Calculated properties

[RPBE] single Ru adatom on the Cu(111) surface whose outermost layer is one-quarter Ge (remark: not checked against measurements; functionals disagree on its spin; the added element's arrangement is assumed): hopping diffusion barrier in the easiest direction = 0.362 eV, barrier for exchange with a surface atom = 0.224 eV
[r2SCAN+rVV10] single Mo adatom on the W(110) surface whose outermost layer is one-quarter Au (remark: not checked against measurements; the added element's arrangement is assumed): hopping diffusion barrier in the easiest direction = 1.634 eV, barrier for exchange with a surface atom = 0.976 eV
[RPBE] single Cu adatom on the Ru(0001) surface whose outermost layer is one-quarter In (remark: not checked against measurements; the added element's arrangement is assumed): hopping diffusion barrier in the easiest direction = 0.536 eV
[RPBE] a single Sb adatom on Mo(110) (remark: the same calculation in r2SCAN+rVV10 missed its lab check on barriers): hopping diffusion barrier in the easiest direction = 0.544 eV